When AgBS2 (I-42d) is calculated with r2SCAN, the clamped piezoelectric film sensing FoM is 5.1 GV/m.